Calculated properties

LaIrPd intermetallic in Imma, +4.5% biaxial strain in the (001) plane
functional: r2SCAN
cell parameter a: 5.682 angstrom
unit cell dimension b: 5.719 angstrom
c-axis length: 7.334 angstrom
D$_{calc}$: 12.19 g cm⁻³
mean NN distance: 2.833 angstrom
shortest La–X distance (X in the first shell): 3.050 angstrom

Mg$_3$S$_2$Te in P6$_3$mc
functional: MGGAC
conduction-band effective mass: 0.30 m_e

KLuTe2 in R-3m
functional: r2SCAN
atomic volume: 34 Å^3/atom

V6ON5 in I4/mmm
functional: r2SCAN
density of states within about 0.4 eV of the Fermi energy: 0.705 states/eV per atom